detailed balance with unit sticking on rev-vdW-DF2 run on cyclo[CH2CH2CH2CHCH] adsorbed on Si-terminated ZrSi2(021) (axes c < a < b) (remark: this method missed its lab check on binding energies) finished: log10(k_des/s⁻¹) at 200 °C = 4.5, log10(k_des/s⁻¹) at 300 °C = 6.9, log10(k_des/s⁻¹) at 400 °C = 8.5
detailed balance with unit sticking on r2SCAN+rVV10//rev-vdW-DF2 run on SiF3I adsorbed on the Si-terminated (10-11) surface of hexagonal MoSi2 (remark: the same calculation in rev-vdW-DF2 missed its lab check on binding energies) finished: log10(k_des/s⁻¹) at 200 °C = 12.8, log10(k_des/s⁻¹) at 300 °C = 13.3, log10(k_des/s⁻¹) at 400 °C = 13.6
detailed balance with unit sticking on optB88-vdW//rev-vdW-DF2 run on adsorbed CH3NH2 on Al/Ir-terminated IrAl(110) (remark: the same calculation in rev-vdW-DF2 missed its lab check on binding energies) finished: log10(k_des/s⁻¹) at 200 °C = 6.1, log10(k_des/s⁻¹) at 300 °C = 7.9, log10(k_des/s⁻¹) at 400 °C = 9.2
detailed balance with unit sticking on r2SCAN+rVV10//rev-vdW-DF2 run on Al(CH3CH(CH2)CH3)2(CH2CHCH2) adsorbed on Al/Ni-terminated NiAl(110) (remark: the same calculation in rev-vdW-DF2 missed its lab check on binding energies; some starts fell apart, so it may be short-lived) finished: log10(k_des/s⁻¹) at 200 °C = -0.1, log10(k_des/s⁻¹) at 300 °C = 3.2, log10(k_des/s⁻¹) at 400 °C = 5.5
detailed balance with unit sticking on optB88-vdW//rev-vdW-DF2 run on cyclic C(C(CH2)(CH3))CHCHC(CH3)CHCH adsorbed on Ru(10-11) (remark: the same calculation in rev-vdW-DF2 missed its lab check on binding energies) finished: log10(k_des/s⁻¹) at 200 °C = -21.7, log10(k_des/s⁻¹) at 300 °C = -14.4, log10(k_des/s⁻¹) at 400 °C = -9.3
detailed balance with unit sticking on rev-vdW-DF2 run on MoBr4 adsorbate on Mo3Si(110), Si-terminated (remark: this method missed its lab check on binding energies) finished: log10(k_des/s⁻¹) at 200 °C = -18.9, log10(k_des/s⁻¹) at 300 °C = -12.4, log10(k_des/s⁻¹) at 400 °C = -7.9
detailed balance with unit sticking on rev-vdW-DF2 run on atomic Br adsorbed on Mo(111) (remark: this method missed its lab check on binding energies) finished: log10(k_des/s⁻¹) at 200 °C = -29.1, log10(k_des/s⁻¹) at 300 °C = -21.6, log10(k_des/s⁻¹) at 400 °C = -16.4
detailed balance with unit sticking on r2SCAN+rVV10//rev-vdW-DF2 run on CH2CHCHCH2 adsorbed on the Al-terminated θ-CuAl2(001) surface (remark: the same calculation in rev-vdW-DF2 missed its lab check on binding energies) finished: log10(k_des/s⁻¹) at 200 °C = -2.0, log10(k_des/s⁻¹) at 300 °C = 1.7, log10(k_des/s⁻¹) at 400 °C = 4.2
detailed balance with unit sticking on optB88-vdW//rev-vdW-DF2 run on Si2H6 adsorbed on CsCl-type RuSi(110) with Ru/Si termination (remark: the same calculation in rev-vdW-DF2 missed its lab check on binding energies; an adsorbate has partly split) finished: log10(k_des/s⁻¹) at 200 °C = -9.0, log10(k_des/s⁻¹) at 300 °C = -4.3, log10(k_des/s⁻¹) at 400 °C = -1.1
detailed balance with unit sticking on rev-vdW-DF2 run on SiCl4 on Si-terminated HfSi(210) (b < c < a setting) (remark: this method missed its lab check on binding energies) finished: log10(k_des/s⁻¹) at 200 °C = 9.6, log10(k_des/s⁻¹) at 300 °C = 10.6, log10(k_des/s⁻¹) at 400 °C = 11.3
detailed balance with unit sticking on RPBE//rev-vdW-DF2 run on AlCl2I adsorbed on Al/Co-terminated CoAl(110) (remark: the same calculation in rev-vdW-DF2 missed its lab check on binding energies; a pose with a barely broken bond is lower; some starts fell apart, so it may be short-lived) finished: log10(k_des/s⁻¹) at 200 °C = 2.9, log10(k_des/s⁻¹) at 300 °C = 5.3, log10(k_des/s⁻¹) at 400 °C = 6.9
detailed balance with unit sticking on rev-vdW-DF2 run on SiH3Cl adsorbed on Si-terminated PtSi(011) (axes b < a < c) (remark: this method missed its lab check on binding energies) finished: log10(k_des/s⁻¹) at 200 °C = 12.1, log10(k_des/s⁻¹) at 300 °C = 12.5, log10(k_des/s⁻¹) at 400 °C = 12.7
detailed balance with unit sticking on rev-vdW-DF2 run on Ti(N(CH3)2)3Cp adsorbed on Al-terminated γ-TiAl(110) (remark: this method missed its lab check on binding energies) finished: log10(k_des/s⁻¹) at 200 °C = 10.1, log10(k_des/s⁻¹) at 300 °C = 11.8, log10(k_des/s⁻¹) at 400 °C = 13.0
detailed balance with unit sticking on r2SCAN+rVV10//rev-vdW-DF2 run on CH2CO_ads on copper (111) (remark: the same calculation in rev-vdW-DF2 missed its lab check on binding energies) finished: log10(k_des/s⁻¹) at 200 °C = 10.4, log10(k_des/s⁻¹) at 300 °C = 11.2, log10(k_des/s⁻¹) at 400 °C = 11.8
detailed balance with unit sticking on rev-vdW-DF2 run on SiF4 on Si-terminated C54-TiSi2(111) (remark: this method missed its lab check on binding energies) finished: log10(k_des/s⁻¹) at 200 °C = 13.3, log10(k_des/s⁻¹) at 300 °C = 13.4, log10(k_des/s⁻¹) at 400 °C = 13.5
detailed balance with unit sticking on optB88-vdW//rev-vdW-DF2 run on cyclo-[CH(CH2CH3)CH2CH2CH2CH2] on Si-terminated CoSi2(111) (remark: the same calculation in rev-vdW-DF2 missed its lab check on binding energies) finished: log10(k_des/s⁻¹) at 200 °C = 10.1, log10(k_des/s⁻¹) at 300 °C = 11.2, log10(k_des/s⁻¹) at 400 °C = 11.9